Simulation summary

| Crystal | Symmetry | Case | Functional | Remark | Result |
|---|---|---|---|---|---|
| WSnS₄ | P1, no. 1 | - | rVV10 | - | cell length a 3.424 Å; cell length b 6.173 Å; c-axis length 6.558 Å; density 5.459 g/cm^3; avg. NN distance rNN 2.463 Å; average nearest-neighbor distance for sulfur atoms 2.433 Å |
| Mg3Zn3S5Se | Cm | (010) surface, 11.8 Å film | HSE12 | - | calculated direct band gap 4.052 eV |
| MoAl12 | Im-3 | W substituting for Mo, 1 in 4 | HSE06 | doubtful | DOS near EF (about ±0.4 eV) 0.251 states/eV per atom |
| CaPdPtGe₂ | I4̄m2, no. 119 | Vac_Ca×, supercell size: 25 atoms, reference: pure elements | SOGGA | doubtful: it includes the strain energy of another functional's geometry | energy of formation 3.5 eV |
| Cs₂AgCuO₄(010) surface | Amm2, no. 38 | d_slab = 13.0 Å | HISS | - | calculated band gap 3.3 eV |
| AgInSe₂(112̄0) surface | P3m1, no. 156 | d_slab = 6.4 Å | LDA | doubtful: it includes the strain energy of another functional's geometry | surface energy 0.3 J/m² |
| SrCa₅O₆ | C2/m, no. 12 | Bi_Ca (site 1 of 3), 1-in-15 replacement | r2SCAN | - | total magnetic moment per cell 1 μB; maximum spin magnetic moment on a single atom 0.193 μB |
| YSi2 | P6/mmm | As substituting for Si, 6.25% As | HSE06 | - | DOS near EF (about ±0.4 eV) 0.422 states/eV per atom |